At the SCAN level, the (010) face of CaO2 [Pna21] (3.6-Å-thick slab) (remark: doubtful: it includes the strain energy of another functional's geometry) shows a surface energy of 1.1 J/m2.